Computed values

Crystal, System, Theory, Remark, Trap level E_t − E_v (+/0) [eV], Trap depth E_c − E_t (+/0) [eV]
geikielite (magnesium titanate), Pm-on-Mg substitution, HSE06 hybrid DFT, further charges may be stable; 4f levels left out, 4.37, 0.94